Simulation summary

crystal	space group	functional	extinction coefficient κ of the film at a wavelength of 248 nm	thin-film refractive index (n) at λ = 248 nm
Cu₂Li₂LuTe₄	R3̄m	r²SCAN+D4, with independent particles	1.96	2.99
IrNbO₁₆Ti₆	C2	r²SCAN+U with the gap of HSE06, with independent particles	1.26	3.06
Bi6O6TeBr4	Amm2	r²SCAN with the gap of HSE06, with independent particles	1.49	3.10
Ta4W3Sn	Im-3m	r²SCAN+rVV10, with independent particles	2.86	2.65
Zn2SiTe4	I-4	r²SCAN with the gap of HSE06, with independent particles	2.33	2.75
CaCu6O8	Fm-3m	r²SCAN, with independent particles	0.70	1.94
C₃S₂Ta₄	P3̄m1	r²SCAN+D4, with independent particles	1.81	2.54
MgN₃Nb₂	P6₃/mmc	r²SCAN, with independent particles	1.44	2.89
Ba₄Nb₄O₂₄Pb₂SnTi₄	P4̄2m	r²SCAN, with independent particles	1.60	2.79
tetragonal scheelite BiO₄V	I4₁/a	r²SCAN with the gap of HSE06, with independent particles	1.03	2.94
B₃TaW₂	Cmcm	r²SCAN+D4, with independent particles	2.36	2.80
B₂BaIrOs	I4̄m2	r²SCAN, with independent particles	1.63	2.66